Task: estimate the r2SCAN+U fit to orders, Monte Carlo result for LaAc$_{3}$Fe$_{4}$O$_{12}$ (Pm, No. 6) (transition: Néel).
Answer: Néel temperature from energy mapping 748 K

Q: What does r2SCAN give for KLYF (P2$_{1}$/c, No. 14)?
A: The E$_{f}$ is -3.8 eV atom⁻¹.

Task: estimate the r2SCAN result for ScTaN$_{2}$ (P6$_{3}$/mmc, No. 194).
Answer: E$_{f}$ -1.9 eV atom⁻¹

Q: What does an optimally tuned hybrid (PBE-based) give for normal spinel Mg2TiO4 (Fd-3m)?
A: The calculated band gap indirectness (E$_{dir}$ − E$_{g}$) from the optimally tuned hybrid is 0.00 eV, the tuned short-range exact-exchange mixing parameter is 27.8 % and the spread of the Wannier function used for tuning is 0.96 Å².